Calculated properties

| crystal | symmetry | system | functional | remark | result |
|---|---|---|---|---|---|
| zinc-blende ZnS | F-43m | P on S's site, net spin 1 μB at charge +2 and 0 μB at charge +1 | r2SCAN meta-GGA | one charge is never the lowest (negative U); the spin is unsure; one charge would lose its carrier to a band; this method missed its lab check | (2+/1+) level relative to the valence band maximum -0.34 eV; (2+/1+) level's depth below the conduction band minimum 3.05 eV |
| bixbyite Sc2O3 | - | tungsten at an interstitial site | DD-RSH-CAM | a lower state may be missing; spin-orbit coupling matters here, and is left out; less sure for a partly filled d or f shell; a charge may not be stable; the host's gap may be too wide; this method missed its lab check | (3+/2+) level relative to the valence band maximum 4.03 eV; (3+/2+) level's depth below the conduction band minimum 3.25 eV; (2+/1+) level relative to the valence band maximum 4.23 eV; (2+/1+) level's depth below the conduction band minimum 3.04 eV |
| m-ZrO2 | - | substitutional manganese on the zirconium site, net spin 4 μB at charge -1 and 5 μB at charge -2 | HSE06 hybrid DFT | - | (1−/2−) level relative to the valence band maximum 2.76 eV; (1−/2−) level's depth below the conduction band minimum 2.53 eV |
| wurtzite AlN | P63mc | substitutional beryllium on the aluminum site adjacent to substitutional lithium on the aluminum site, in its lowest form at each charge | r2SCAN meta-GGA | the pair may not be bound; not checked against measurements | (1−/2−) level relative to the valence band maximum 1.17 eV; dε(-1/-2)/dP, referenced to the VBM 3 meV/GPa; ∂(E_CBM − ε(-1/-2))/∂P 39 meV/GPa |
| c-Si | - | substitutional indium impurity adjacent to a substitutional zinc impurity, in its lowest form at each charge | r2SCAN meta-GGA | - | (0/1−) level relative to the valence band maximum 0.14 eV; dε(0/-1)/dP, referenced to the VBM 0 meV/GPa; ∂(E_CBM − ε(0/-1))/∂P -17 meV/GPa |
| amorphous LaAlO3 with one added Y atom | - | mean over cells' lowest sites | r2SCAN+rVV10 on r2SCAN geometries | not checked against measurements; a learned potential made the glass; charge or spin leaves the guest in some cells | (3+/2+) level relative to the valence band maximum 3.19 eV |
| aluminum antimonide AlSb | F-43m | substitutional iridium on the aluminum site | DD-RSH-CAM | spin-orbit coupling matters here, and is left out; less sure for a partly filled d or f shell; a charge may not be stable | (2+/1+) level relative to the valence band maximum 0.03 eV; (2+/1+) level's depth below the conduction band minimum 1.76 eV |
| monoclinic HfO2 | - | substitutional indium on the hafnium site adjacent to a vacant oxygen site, in its lowest form at each charge | HSEsol | not checked against measurements | (2+/1+) level relative to the valence band maximum 0.18 eV; dε(+2/+1)/dP, referenced to the VBM -1 meV/GPa; ∂(E_CBM − ε(+2/+1))/∂P 13 meV/GPa |
| 4H-SiC | - | substitutional vanadium on the silicon site adjacent to a vacant silicon site, on the hexagonal site of Si and the quasi-cubic site of Si, net spin 0 μB at charge +1 and 1 μB at charge 0, in a metastable form at charge +1 | r2SCAN meta-GGA | the same atoms are lower as another defect; the spin is unsure; may be a broken-symmetry spin state; one charge would lose its carrier to a band; this method missed its lab check | (1+/0) level relative to the valence band maximum -0.10 eV; (1+/0) level's depth below the conduction band minimum 2.70 eV |
| ferroelectric LiNbO3 | R3c | substitutional iridium on the niobium site | DD-RSH-CAM | spin-orbit coupling matters here, and is left out; less sure for a partly filled d or f shell; a charge may not be stable | (3+/2+) level relative to the valence band maximum 1.69 eV; (3+/2+) level's depth below the conduction band minimum 4.50 eV; (2+/1+) level relative to the valence band maximum 1.94 eV; (2+/1+) level's depth below the conduction band minimum 4.26 eV; (1+/0) level relative to the valence band maximum 2.81 eV; (1+/0) level's depth below the conduction band minimum 3.38 eV |
| interstitial O in amorphous In2O3 | - | mean over sites | r2SCAN meta-GGA | a learned potential made the glass; not checked against measurements, and a related check on crystals missed | (0/2−) level relative to the valence band maximum 0.50 eV |
| Rh_i in a-Si:H ([H] = 10 at.%) | - | mean over cells' lowest sites | r2SCAN meta-GGA | not checked against measurements; a learned potential made the glass; a charge between them is left out, as it didn't stay on the guest | (1+/1−) level relative to the valence band maximum 0.54 eV |
| GaAl3P4 | P-43m | Sr on Ga's site, an ordered alloy | r2SCAN with HSE06 band edges | this method missed its lab check | (1+/0) level relative to the valence band maximum 0.20 eV; (1+/0) level's depth below the conduction band minimum 2.11 eV; (0/1−) level relative to the valence band maximum 0.75 eV; (0/1−) level's depth below the conduction band minimum 1.55 eV |
| HfZrO4 | Pc | Y on Zr's site next to a vacancy of O, on the O site with 1 Hf + 2 Zr neighbours at a mean 2.11 Å, net spin 1 μB at charge +2 and 0 μB at charge +1 | DD-r2SCAN | the host itself traps this carrier about as well | (2+/1+) level relative to the valence band maximum 0.79 eV; (2+/1+) level's depth below the conduction band minimum 5.54 eV |
| indium aluminum arsenide In3AlAs4 | P-43m | substitutional cadmium on the aluminum site, an ordered alloy | DD-RSH-CAM + a hydrogenic model with r2SCAN's band mass | spin-orbit coupling matters here, and is left out; this method missed its lab check | (0/1−) level relative to the valence band maximum 0.04 eV; (0/1−) level's depth below the conduction band minimum 1.11 eV |
| rock-salt MgO | - | substitutional nickel on the magnesium site, in its lowest form at each charge | DD-r2SCAN | not checked against measurements | (0/1−) level relative to the valence band maximum 7.25 eV; dε(0/-1)/dP, referenced to the VBM 28 meV/GPa; ∂(E_CBM − ε(0/-1))/∂P 37 meV/GPa |
| ZrSiO4 | I41/amd | interstitial Ni | G0W0@r2SCAN + r2SCAN relaxation energies | a lower state may be missing; less sure for a partly filled d or f shell; the carriers may be the host's own; a charge may not be stable; the host's gap may be too narrow; not converged with the cell's size; not checked against measurements | (0/2−) level relative to the valence band maximum 6.26 eV |
| InGaZnO4 | P2/m | Hf on In's site next to a vacancy of Ga, with its cations ordered, on the In site with 6 O neighbours at a mean 2.19 Å, net spin 2 μB at charge 0 and 1 μB at charge -1 | HISS | one charge is never the lowest (negative U); this method missed its lab check | (0/1−) level relative to the valence band maximum 1.65 eV; (0/1−) level's depth below the conduction band minimum 2.39 eV |
| tetragonal rutile SnO2 | - | substitutional zinc on the tin site, net spin 1 μB at charge -1 and 0 μB at charge -2 | r2SCAN meta-GGA | this method missed its lab check | (1−/2−) level relative to the valence band maximum 0.65 eV; (1−/2−) level's depth below the conduction band minimum 1.12 eV |
| C | Fd-3m | Al on C's site next to interstitial H, net spin 1 μB at charge -1 and 0 μB at charge -2 | HSE06 hybrid DFT | the pair isn't bound at some charges | (1−/2−) level relative to the valence band maximum 4.89 eV; (1−/2−) level's depth below the conduction band minimum 0.40 eV |
| magnesium zinc selenide MgZnSe2 | P-4m2 | substitutional silicon on the selenium site, an ordered alloy | HSE06 hybrid DFT | a charge may not be stable; the host's gap may be too narrow | (1−/2−) level relative to the valence band maximum 2.94 eV; (1−/2−) level's depth below the conduction band minimum 0.00 eV |
| CH group replacing one S atom in a suspended 1T-ZrS2 monolayer | - | - | HSE06 hybrid DFT | the defect holds the carrier little better than the perfect sheet does; such values missed their lab check | (2+/1+) level relative to the valence band maximum -0.37 eV; (2+/1+) level's depth below the conduction band minimum 2.42 eV; position of the +2/+1 defect transition level relative to E_vac -7.47 eV |
| amorphous GeSe with one added Ag atom | - | mean over cells' lowest sites | r2SCAN+rVV10 on r2SCAN geometries | not checked against measurements; a learned potential made the glass; a charge between them is left out, as it didn't stay on the guest | (1+/1−) level relative to the valence band maximum 0.44 eV |
| isolated Ni atom dissolved in low-density a-SiO2 | - | mean over cells' lowest sites | DD-PBE0 on r2SCAN geometries | not checked against measurements; the glass is a bond-switching model | (2+/1+) level relative to the valence band maximum 4.77 eV; (1+/1−) level relative to the valence band maximum 8.01 eV |
| beta-Si3N4 | P63/m | Ag on Si's site | DD-RSH-CAM | less sure for a partly filled d or f shell | (1+/0) level relative to the valence band maximum 1.01 eV |
| yttrium aluminum nitride YAl3N4 | Cm | substitutional niobium on the yttrium site, an ordered alloy | HSE06 hybrid DFT | less sure for a partly filled d or f shell; the host's gap may be too narrow | (2+/1+) level relative to the valence band maximum 2.61 eV; (2+/1+) level's depth below the conduction band minimum 1.12 eV; (1+/0) level relative to the valence band maximum 3.13 eV; (1+/0) level's depth below the conduction band minimum 0.60 eV |
| one additional Co atom in an amorphous SiOₓ network with x = 1.75 | - | mean over cells' lowest sites | DD-PBE0 on r2SCAN geometries | not checked against measurements; the glass is a bond-switching model; this method may prefer other sites | (0/1−) level relative to the valence band maximum 5.71 eV |
| α-Al2O3 | - | substitutional germanium on the aluminum site adjacent to substitutional zirconium on the aluminum site, in its lowest form at each charge | r2SCAN meta-GGA | not checked against measurements | (1−/2−) level relative to the valence band maximum 6.15 eV; dε(-1/-2)/dP, referenced to the VBM 30 meV/GPa; ∂(E_CBM − ε(-1/-2))/∂P 19 meV/GPa |
| wurtzite GaN | - | substitutional indium on the gallium site adjacent to a nitrogen self-interstitial, net spin 1 μB at charge +2 and 2 μB at charge +1 | HISS | the pair isn't bound at some charges; this method missed its lab check | (2+/1+) level relative to the valence band maximum 0.63 eV; (2+/1+) level's depth below the conduction band minimum 3.43 eV |
| alpha-TeO2 | P41212 | interstitial Au | r2SCAN with HSE06 band edges | a lower state may be missing; spin-orbit coupling matters here, and is left out; less sure for a partly filled d or f shell; the carriers may be the host's own; an unsure finite-size correction; a charge may not be stable; the host's gap may be too narrow | (3+/2+) level relative to the valence band maximum 1.05 eV; (3+/2+) level's depth below the conduction band minimum 3.11 eV |
| alpha-quartz SiO2 | - | substitutional zirconium on the silicon site adjacent to hydrogen at an interstitial site, net spin 1 μB at charge 0 and 0 μB at charge -1, in a metastable form at charge 0 | r2SCAN meta-GGA | one charge is never the lowest (negative U); this method missed its lab check | (0/1−) level relative to the valence band maximum 3.14 eV; (0/1−) level's depth below the conduction band minimum 3.46 eV |
| MgAl2O4 spinel | - | gold at an interstitial site | HSE06 hybrid DFT | a lower state may be missing; spin-orbit coupling matters here, and is left out; less sure for a partly filled d or f shell; the host's gap may be too narrow; this method missed its lab check | (3+/2+) level relative to the valence band maximum 1.25 eV; (3+/2+) level's depth below the conduction band minimum 5.93 eV; (2+/1+) level relative to the valence band maximum 1.62 eV; (2+/1+) level's depth below the conduction band minimum 5.56 eV; (1+/1−) level relative to the valence band maximum 5.51 eV; (1+/1−) level's depth below the conduction band minimum 1.68 eV |